Calculated properties

ZrNiCuSi2 in I-4m2, Y substituting for Zr, 1 in 5 / SevenNet-l3i5 (machine-learned potential) / energy of substitution -0.34 eV